Calculated properties

theta-aluminum oxide (C2/m), defect pair of a hafnium-on-aluminum substitution and a fluorine-on-oxygen substitution (Hf_Al–F_O), charge -1, spin 1/2, on the O site with 3 Al at a mean 1.83 Å and the Al site with 6 O at a mean 1.93 Å, about C1 symmetry, nucleus: O with 3 Al at 1.79 to 2.03 Å and 1 Hf at 2.19 Å, 2.19 Å from the atom with the most spin | HSE06 | PAW-sphere p spin population of the atom: 0.024 electrons
monoclinic ZrO2 (P21/c), C on O's site next to Hf on Zr's site, charge +3, spin 1/2, on the O site with 3 Zr at a mean 2.09 Å, about C1 symmetry, nucleus: O with 1 C at 1.38 Å and 2 Zr at 2.21 to 2.22 Å, 1.38 Å from the atom with the most spin | HSE06 | PAW-sphere p spin population of the atom: 0.077 electrons
beta-gallium(III) oxide (C2/m), defect pair of a zinc-on-gallium substitution and an iron-on-gallium substitution (Zn_Ga–Fe_Ga), charge 0, spin 2, on the Ga site with 4 O at a mean 1.84 Å and the Ga site with 6 O at a mean 2.00 Å, about C1 symmetry, nucleus: O with 1 Fe at 1.75 Å, 1 Zn at 2.03 Å and 1 Ga at 2.05 Å, 1.75 Å from the atom with the most spin | HSE06 | PAW-sphere p spin population of the atom: 0.026 electrons
monoclinic hafnia (P2_1/c), defect pair of a zirconium-on-hafnium substitution and a lutetium-on-hafnium substitution (Zr_Hf–Lu_Hf), charge +1, spin 1, about C1 symmetry, nucleus: O with 2 Hf at 2.11 to 2.27 Å and 1 Lu at 2.25 Å, with the most spin | HSE06 | PAW-sphere p spin population of the atom: 0.646 electrons